1. As vacancy carrying 2 added H near the interface of an Al2O3 layer on As-terminated GaAs(001), top interface Al2O3/GaAs(001) with As termination, no. 1, 0.7 Å on the GaAs side: HSE06 (remark: one site in one model; this method missed its lab check) thermodynamic charge transition level ε(+1/-1) referenced to the GaAs valence band maximum 0.43 eV
2. amorphous In-Ga oxide (In:Ga = 3:1), O atom (bonded to 3 In; 3.17 Å from the defect) at an O vacancy holding one H (charge +1; as H on metal; the missing O was bonded to 3 In and 1 Ga; nearest metals In at 2.0 Å, In at 2.1 Å, Ga at 2.1 Å, In at 2.7 Å and Ga at 3.7 Å): HSE06 on r2SCAN geometries (remark: such values missed their lab check; a learned potential made the glass) electric quadrupole coupling constant C_Q of the O-17 nucleus 3.90 MHz
3. a single Al adatom on Pt(111) under 1.5% of biaxial compression: transition-state theory on RPBE with r2SCAN+rVV10's prefactor (remark: not checked against measurements) hopping rate per path in the easiest direction at 25 °C 1.1e+09 s⁻¹, hopping rate per path in the easiest direction at 100 °C 6e+09 s⁻¹, hopping rate per path in the easiest direction at 250 °C 4e+10 s⁻¹, hopping rate per path in the easiest direction at 400 °C 1.2e+11 s⁻¹
4. cubic diamond (C), S–H defect pair (S_{C}–H_{i}), charge -1, Cs symmetry, local vibrational mode: the 2nd highest of 3, a bend or wag of H across its bond to S: r2SCAN fraction of the mode's kinetic energy localized on the defect's H atom 0.96, angular deviation from ⟨110⟩ of the motion of the hydrogen atom in the defect 2 degrees
5. monoclinic HfO2(-111) hydroxylated to 2.3 bridged and 2.3 terminal OH groups/nm², surface O atom (bonded to H and Hf, and to Sn of the adsorbate; 0.1 Å above the adsorbate-free surface's top heavy atom) beside intact adsorbed Sn(NMe2)4, θ = 0.76 nm⁻²: r2SCAN on r2SCAN+rVV10 geometries (remark: at best metastable, as a reacted form is lower) ground-state partial charge on O from Bader analysis -1.32 e, final-state partial charge on O from Bader analysis, including the charge of the core hole -0.83 e
6. Si•(Si₂Ge) dangling bond near the HfO2/SiO2/Si0.5Ge0.5(001) interface with the Si0.5Ge0.5 held to the Si in-plane lattice, 0.5 Å into the Si0.5Ge0.5 from interface 1, the upper (001) face of Si0.5Ge0.5 against SiO2, total charge +1, reaction: Si-H → bare Si + H in a nearby bond: HISS (remark: one path at one site in one model; the products have a lower arrangement; a carrier stays in the bands, so the reacting atoms have another charge; the same calculation in HSE06 missed its lab check) barrier height for the reverse reaction 0.74 eV, reaction energy, ΔE 2.05 eV
7. O-deficient, La-doped monoclinic ZrO2 (P21/c), 12.5% of cation sites holding La and 3.12% of O sites empty for charge neutrality, coherent with the (001) plane of the polar phase at +2% biaxial strain, in its own most stable orientation, one SQS supercell (Zr28La4O62): HSE06 on r2SCAN+rVV10 geometries (remark: not checked against measurements; the polar phase is strongly distorted) highest occupied state relative to that of the polar Pca2_1 film (anion alignment) -0.05 eV, CBO with respect to the polar Pca21 film, aligned at the anions -0.15 eV
8. Si3N4 on the polar planes of GaN, Si atom (bonded to 4 N at 1.71 to 1.78 Å; 3.4 Å from the defect's centre; 3.2 Å into the amorphous Si3N4 from the interface at the N face (000-1) of GaN) at an N vacancy (charge +3; 4.0 Å into the amorphous Si3N4 from the interface at the N face (000-1) of GaN) in a stack: HSE06 ΔSCF (remark: atoms' shifts narrowly missed their lab check; one small model of the interface; the frozen core made Si's shifts 12% too large in test molecules) ΔBE(Si 2p) vs. the interior mean of defect-free amorphous Si3N4 1.08 eV
9. ScAl7N8 in Cm, vanadium (V, which isn't a vacancy) on Sc's site, an ordered alloy: DD-RSH-CAM (remark: this method missed its lab check on levels) ZPL of the conduction-band-to-defect transition (initial charge state +1) 3.38 eV, relaxation energy E_rel (electron capture, initial charge +1) 0.91 eV, average vibrational quantum for electron capture by a centre of charge +1 97 meV, lower bound on the Huang–Rhys factor S for electron capture in charge state +1 9.3, classical barrier for nonradiative electron capture in the +1 charge state 1.69 eV, Eem (radiative e⁻ capture, initial charge +1) 2.48 eV
10. polar Pca2_1 HfO2(111) slab between the (0001) faces of two ruthenium electrodes shorted together, 6 cation planes thick, hcp Ru strained to fit the film, abrupt single-domain model, polarization counted from cubic fluorite, with 1/2 O removed and 1/2 F added for each outermost cation at its top interface, polarized toward the top interface: PBEsol with a finer k-mesh on r2SCAN+rVV10 geometries (remark: the same calculation in HSE06 missed its lab check) EC − EF at the interface that the polarisation points away from 1.80 eV, electron injection barrier at the electrode to which the polarization points 1.90 eV, Φp (P pointing away from the interface) 2.54 eV, φBp at the interface where P points from the film into the electrode 2.44 eV
11. amorphous indium gallium zinc oxide with an atomic ratio of In:Ga:Zn = 1:3:6, O atom (neighbours Ga at 1.86 Å (which has 4 O), Ga at 1.90 Å (4 O), Zn at 2.05 Å (4 O), Zn at 2.10 Å (4 O)), defect-free, melt-quenched sample 8, broadened by 1 eV, energy scale aligned to the experimental peak of ZnO: r2SCAN with a full core hole (remark: such values missed their lab check; a learned potential made the glass) O K-edge onset energy (σ = 0.25 Mb) 533.49 eV, centroid energy of the O K-edge absorption spectrum between 528 and 548 eV 538.56 eV, energy position of peak 1 of 2 in the O K-edge X-ray absorption near-edge structure 535.5 eV, O K-edge NEXAFS peak energy (2nd peak out of 2) 537.8 eV
12. wurtzite AlN in P63mc, Be on Al's site next to Zn on Al's site, charge +1, spin 3/2, about Cs symmetry, nucleus: Al with 4 N at 1.87 to 1.89 Å, 1.89 Å from the atom with the most spin: r2SCAN on HSE06 geometries (remark: a lower, rearranged state exists; a state with opposed spins is lower; the ground state is unsure; the isotropic part lacks core polarization) isotropic ²⁷Al HFCC -7.93 MHz, axial part b of the aluminum-27 hyperfine interaction (A∥ = A_iso + 2b) 0.21 MHz
13. Ru(acac)2(CO)2* -> Ru(CH3C(O)CHC(CH2)O)(acac)(CO)2* + H* on Ru(10-15), Si precoverage 5.9 per nm², 1.69 nm² cell, acac: acetylacetonate: optB88-vdW//rev-vdW-DF2 (remark: the same calculation in rev-vdW-DF2 missed its lab check on clean surfaces' barriers) activation energy (Ea) relative to the adsorbed reactant state 0.49 eV, Ea,app (from the gas-phase reactant) -1.47 eV
14. surface step CHNH* → CH* + NH* on Al-terminated ZrAl3(110) with the D0₂₃ structure: optB88-vdW//rev-vdW-DF2 (remark: not checked against measurements) ΔEr (each adsorbed species calculated separately) -1.07 eV
15. (2×1)-reconstructed Si(100) surface with each dimer atom capped by a single H, etch step (*Si)2(*SiH)SiH + F2(g) → (*Si)2SiHF + *SiHF (F2 breaking the Si-Si dimer bond; doped with As; As in place of a subsurface Si, two bonds from the site), 1.18 nm² surface cell: rev-vdW-DF2//r2SCAN+rVV10 (remark: not checked against measurements; a state is metallic, and so sensitive to the k-mesh; for very heavy doping, and the dopant's effect is uncertain by about 0.1 eV) product energy relative to the separated reactants -7.37 eV
16. amorphous indium gallium zinc oxide with an atomic ratio of In:Ga:Zn = 2:1:1, O atom (neighbours In at 2.01 Å (which has 5 O), In at 2.12 Å (4 O), In at 2.15 Å (6 O); 3.02 Å from the defect) at an O vacancy (charge 0; the missing O was bonded to 3 In and 1 Ga; nearest metals In at 1.8 Å, Ga at 1.9 Å, In at 2.6 Å, In at 3.4 Å and In at 3.6 Å), 1 eV line broadening, absolute energy scale set by the measured peak of ZnO: r2SCAN with half a core hole (remark: not checked against measurements; a learned potential made the glass) O K-edge XAS peak cross-section (1st of 2 peaks) 0.90 Mb, σ_peak (O K-edge, 2nd of 2 peaks) 0.93 Mb